Within DFT (LDA), the (010) surface of MgVO3 [Cmcm] (5.1 Å film) is found to have a largest spin moment on one atom of 1.101 μB.
the Zn₃HgBe₂S₆ (100) surface [C2, No. 5] (slab thickness = 5.6 Å) was studied in DFT-PBEsol, where its ionization potential equals 6.1 eV.
the Zn₅Au (010) surface [P2₁/m, No. 11] (slab thickness = 8.0 Å) was studied in DFT-r2SCAN, where its surface energy equals 1.0 J/m².
Within HLE16, the (001) surface of CsTl2NbTe4 [I-42m] (9.0 Å film) is found to have an ionization potential of 6.3 eV.